First-principles data

FePd2Zn (space group P4/mmm, no. 123), (110) surface plane, 7.8 Å thin film by HSE06 -> WF 4.43 eV
Y3CuSnS7 (space group P6_3, no. 173) by r2SCAN -> cell length a 9.743 Å, cell parameter along the c axis 6.250 Å; vs measured: a = 9.677 Å (hexagonal)
Pt2NiSi4 (space group R-3m, no. 166), (11-20) surface plane, 5.7 Å thin film by SevenNet-0 (machine-learned potential) -> surface energy per unit area 0.92 J/m²
Ti3Ni5 (space group P4/mmm, no. 123), (110) surface plane, 4.3 Å thin film by HSE06 -> WF 4.13 eV
RuAsTe (space group P21/c) by HSE06 -> calculated VBM–CBM gap 1.64 eV
LiMnPO5 (space group P-1) by AM05+U -> maximum spin magnetic moment on a single atom 2.881 μ_B
Ti2NbRu3 (space group P4/mmm, no. 123), (110) surface plane, 8.7 Å thin film by r2SCAN -> mean nearest-neighbor separation 2.596 Å, distance between the top and bottom atomic planes of the slab 6.862 Å, smallest interatomic separation 2.496 Å
NiCo3Al4 (space group Cmmm, no. 65) by r2SCAN -> cell length a 5.664 Å, cell length b 11.39 Å, cell parameter along the c axis 2.820 Å, crystallographic density Dx 6.271 g/cm^3, mean nearest-neighbor separation 2.448 Å, avg. distance from Co to its 8 NNs 2.449 Å
Hf6TiN7 (space group R-3, no. 148), point defect V_Hf (q = 0), 28 atoms per supercell by r2SCAN -> average nearest-neighbor outward relaxation at the defect site 0.093 Å, maximum change in position of a host atom 0.148 Å
MoReS2Te2 (space group Cm, no. 8) by r2SCAN+D3(BJ) -> cell length a 27.30 Å, cell length b 3.264 Å, cell parameter along the c axis 5.909 Å, crystallographic density Dx 7.739 g/cm^3, mean nearest-neighbor separation 2.491 Å, β (conventional cell) 101.4 degrees
Ba5As2 (space group C2/c, no. 15), (001) surface plane, 12.9 Å thin film by HSE06 -> WF 2.39 eV
BaIrRhCu (space group R3m), (11-20) surface, 8.7 Å film by PBEsol -> DOS near EF (about ±0.2 eV) 1.058 states/eV per atom, maximum spin magnetic moment on a single atom 0.000 μ_B
CsRbAg2ZrTe4 (space group P2, no. 3), point defect P_Te (site 1 of 2), 1/16 substitution by HSE06 -> calculated widest band gap in the vicinity of the Fermi level 1.309 eV, calculated E_LUMO − E_HOMO 0.672 eV, total magnetic moment per cell 1 μ_B, maximum spin magnetic moment on a single atom 0.380 μ_B
La3Au8In3 (space group C2/m) by WC -> DOS near EF (about ±0.4 eV) 0.527 states/eV per atom
V2Fe (space group P-3m1, no. 164) by PBEsol -> compression modulus 243 GPa
Sc8GeAs5 (space group I-4), P substituting for As (site 1 of 2), 1 in 10 by MACE-MPA-0 (machine-learned potential) -> ΔE_sub -0.22 eV